First-principles data

3C-CSi (space group F-43m, #216), Ba<sub>Si</sub> defect
functional: HSE
distance from the Ba atom to its nearest neighbour, C (charge +2): 2.38 Å
displacement of the Ba atom from the lattice site (charge +2): 0.01 Å
distance from the Ba atom to its nearest neighbour, C (charge +1): 2.37 Å
displacement of the Ba atom from the lattice site (charge +1): 0.16 Å
distance from the Ba atom to its nearest neighbour, C (charge 0): 2.32 Å
displacement of the Ba atom from the lattice site (charge 0): 0.30 Å